Si0.5Ge0.5(100)-(2×1), with one H on each dimer atom versus amorphous Al2O3 with 7.2 OH per nm², initial uptake of SiH2Cl2 with no inhibitor, partial pressure of the precursor: 10 Pa by transition-state theory on optB88-vdW//r²SCAN+rVV10 (no better than guessing on published processes) (remark: r2SCAN+rVV10 missed its lab check on sticking probabilities; first steps on ideal surfaces, not a film's selectivity; one patch of a glass that a learned potential made; the limits are for a further step that takes 1 s or no time; the slab has a lower form; this approach missed its lab check on selectivity; uptake on Al2O3 may be too high) => lower bound on log10 of the ratio of the uptake rate on H-terminated SiGe to that on Al2O3 at 400 °C -12.7, lower bound on log10 of the ratio of the uptake rate on H-terminated SiGe to that on Al2O3 at 500 °C -11.3, lower bound on log10 of the ratio of the uptake rate on H-terminated SiGe to that on Al2O3 at 600 °C -10.0, high end of the range of log10 uptake rate ratios for H-capped SiGe over Al2O3 at 400 °C -9.9, high end of the range of log10 uptake rate ratios for H-capped SiGe over Al2O3 at 500 °C -8.9, high end of the range of log10 uptake rate ratios for H-capped SiGe over Al2O3 at 600 °C -7.9